Cu3ZnGe (R-3m) / r2SCAN / absolute value of eQV_zz/h at the zinc nucleus 17.6 MHz / highest Zn NQR frequency 5.28 MHz / EFG tensor eigenvalue Vzz for Ge -13.0 ×10²¹ V/m² / asymmetry parameter of the electric field gradient at Ge 0.00 / absolute value of eQV_zz/h at the germanium nucleus 61.6 MHz / highest Ge NQR frequency 10.3 MHz
C10H8CdN2O2S2 (P21/c) / r²SCAN+rVV10 / absolute value of eQV_zz/h at the sulfur nucleus 32.9 MHz / highest S NQR frequency 17.0 MHz
ZrPt9In2 (P4/mmm) / r2SCAN / absolute value of eQV_zz/h at the indium nucleus 13.5 MHz / highest In NQR frequency 2.24 MHz
BaNiZn11 (C2/m) / r2SCAN / absolute value of eQV_zz/h at the nickel nucleus 6.45 MHz / highest Ni NQR frequency 3.22 MHz
Zr2InSb3 (P-4m2) / r2SCAN / absolute value of eQV_zz/h at the indium nucleus 296 MHz / highest In NQR frequency 49.3 MHz
FeRhAl2 (I4/mmm) / r2SCAN / absolute value of eQV_zz/h at the aluminum nucleus 1.65 MHz / highest Al NQR frequency 0.495 MHz
MgTaB4 (P6/mmm) / r2SCAN / absolute value of eQV_zz/h at the tantalum nucleus 606 MHz / highest Ta NQR frequency 130 MHz / EFG tensor eigenvalue Vzz for B 0.68 ×10²¹ V/m² / asymmetry parameter of the electric field gradient at B 0.00 / absolute value of eQV_zz/h at the boron nucleus 0.666 MHz / highest B NQR frequency 0.333 MHz
Sr2Ir3PdGa4 (P-4m2) / r2SCAN / absolute value of eQV_zz/h at the palladium nucleus 171 MHz / highest Pd NQR frequency 51.3 MHz
Pb2LaAgS4 (Cmcm) / r²SCAN+rVV10 / absolute value of eQV_zz/h at the lanthanum nucleus 67.5 MHz / highest La NQR frequency 14.3 MHz
CaMnCoSi2 (I-4m2) / r2SCAN / absolute value of eQV_zz/h at the manganese nucleus 6.92 MHz / highest Mn NQR frequency 2.08 MHz / EFG tensor eigenvalue Vzz for Co -1.99 ×10²¹ V/m² / asymmetry parameter of the electric field gradient at Co 0.00 / absolute value of eQV_zz/h at the cobalt nucleus 20.2 MHz / highest Co NQR frequency 4.33 MHz
Mg2RuSi (P63/mmc) / r2SCAN / absolute value of eQV_zz/h at the ruthenium nucleus 70.3 MHz / highest Ru NQR frequency 21.1 MHz / EFG tensor eigenvalue Vzz for Si 6.87 ×10²¹ V/m² / asymmetry parameter of the electric field gradient at Si 0.00
NaLi3BaB6O12 (R-3) / r2SCAN / absolute value of eQV_zz/h at the lithium nucleus 0.220 MHz / highest Li NQR frequency 0.112 MHz / EFG tensor eigenvalue Vzz for Ba 1.96 ×10²¹ V/m² / asymmetry parameter of the electric field gradient at Ba 0.00 / absolute value of eQV_zz/h at the barium nucleus 11.2 MHz / highest Ba NQR frequency 5.59 MHz
Ba2MgZn3Al4 (P-4m2) / r2SCAN / absolute value of eQV_zz/h at the magnesium nucleus 4.18 MHz / highest Mg NQR frequency 1.25 MHz
NaAs4O6Br (Pnma) / r²SCAN+rVV10 / absolute value of eQV_zz/h at the bromine nucleus 36.4 MHz / highest Br NQR frequency 18.2 MHz
La2Pt4GaP3 (P-4m2) / r2SCAN / absolute value of eQV_zz/h at the gallium nucleus 28.6 MHz / highest Ga NQR frequency 14.3 MHz
KMgCrSe3 (P21/m) / r²SCAN+rVV10 / absolute value of eQV_zz/h at the magnesium nucleus 4.96 MHz / highest Mg NQR frequency 1.37 MHz / EFG tensor eigenvalue Vzz for Cr 2.47 ×10²¹ V/m² / asymmetry parameter of the electric field gradient at Cr 0.24 / absolute value of eQV_zz/h at the chromium nucleus 8.96 MHz / highest Cr NQR frequency 4.52 MHz
BaCuAl2 (R3m) / r2SCAN / absolute value of eQV_zz/h at the copper nucleus 15.6 MHz / highest Cu NQR frequency 7.79 MHz
YScCo2Ge2 (P-3m1) / r2SCAN / absolute value of eQV_zz/h at the germanium nucleus 25.4 MHz / highest Ge NQR frequency 4.23 MHz
C11H12Cl4CuN2 (C2/c) / r²SCAN+rVV10 / absolute value of eQV_zz/h at the copper nucleus 75.0 MHz / highest Cu NQR frequency 37.5 MHz
6H-perovskite Ba3MgRu2O9 / r2SCAN / absolute value of eQV_zz/h at the ruthenium nucleus 8.47 MHz / highest Ru NQR frequency 2.54 MHz
EuRu2Ge2 (I4/mmm) / r2SCAN / absolute value of eQV_zz/h at the ruthenium nucleus 66.7 MHz / highest Ru NQR frequency 20.0 MHz / EFG tensor eigenvalue Vzz for Ge 8.87 ×10²¹ V/m² / asymmetry parameter of the electric field gradient at Ge 0.00 / absolute value of eQV_zz/h at the germanium nucleus 42.1 MHz / highest Ge NQR frequency 7.01 MHz
YBiCu2O2S2 (P4mm) / r2SCAN / absolute value of eQV_zz/h at the oxygen nucleus 2.70 MHz / highest O NQR frequency 0.772 MHz
Mg4NiSb (Immm) / r2SCAN / absolute value of eQV_zz/h at the antimony nucleus 167 MHz / highest Sb NQR frequency 47.9 MHz
Ba2NiAgN (P4/mmm) / r2SCAN / absolute value of eQV_zz/h at the nickel nucleus 8.50 MHz / highest Ni NQR frequency 4.25 MHz / EFG tensor eigenvalue Vzz for Ag -5.25 ×10²¹ V/m² / asymmetry parameter of the electric field gradient at Ag 0.00 / EFG tensor eigenvalue Vzz for N -2.45 ×10²¹ V/m² / asymmetry parameter of the electric field gradient at N 0.00
Cs3NaIn2Br6 (C2/m) / r²SCAN+rVV10 / absolute value of eQV_zz/h at the indium nucleus 31.3 MHz / highest In NQR frequency 5.20 MHz
AcSnH (Cmcm) / r2SCAN / absolute value of eQV_zz/h at the hydrogen nucleus 0.0083 MHz / highest H NQR frequency 0.0071 MHz
Ba3GaSb (C2/m) / r²SCAN+rVV10 / absolute value of eQV_zz/h at the antimony nucleus 51.2 MHz / highest Sb NQR frequency 15.2 MHz
MgRh6Zn (C2/m) / r2SCAN / absolute value of eQV_zz/h at the zinc nucleus 1.59 MHz / highest Zn NQR frequency 0.470 MHz
BaCuAgAs2 (I-4m2) / r2SCAN / absolute value of eQV_zz/h at the arsenic nucleus 167 MHz / highest As NQR frequency 83.6 MHz
Ti2RuPdSb2 (I-42d) / r2SCAN / absolute value of eQV_zz/h at the ruthenium nucleus 8.11 MHz / highest Ru NQR frequency 2.43 MHz / EFG tensor eigenvalue Vzz for Sb -5.30 ×10²¹ V/m² / asymmetry parameter of the electric field gradient at Sb 0.85 / absolute value of eQV_zz/h at the antimony nucleus 69.6 MHz / highest Sb NQR frequency 18.9 MHz
GeAsP (P21) / r²SCAN+rVV10 / absolute value of eQV_zz/h at the arsenic nucleus 98.0 MHz / highest As NQR frequency 54.7 MHz / EFG tensor eigenvalue Vzz for P -6.89 ×10²¹ V/m² / asymmetry parameter of the electric field gradient at P 0.54
LaPdSbH (P3m1) / r2SCAN / absolute value of eQV_zz/h at the palladium nucleus 46.4 MHz / highest Pd NQR frequency 13.9 MHz / EFG tensor eigenvalue Vzz for Sb -7.86 ×10²¹ V/m² / asymmetry parameter of the electric field gradient at Sb 0.00 / absolute value of eQV_zz/h at the antimony nucleus 103 MHz / highest Sb NQR frequency 31.0 MHz